Computed values

crystal, symmetry, system, method, result
Ti2NbSb, "Ama2, No. 40", -1.5% (001) biaxial strain, OFR2, density of states N(E) averaged over approximately E_F ± 0.2 eV 1.283 states/eV per atom
MgPt2Al, P4/mmm, +0.5% uniaxial strain along [001], DFT (PBEsol), density of states N(E) averaged over approximately E_F ± 0.2 eV 0.271 states/eV per atom; Fermi velocity averaged over the Fermi surface 7.739 10⁵ m/s; E_strain 0.102 meV atom⁻¹; uniaxial stress σ (positive in tension) 0.631 GPa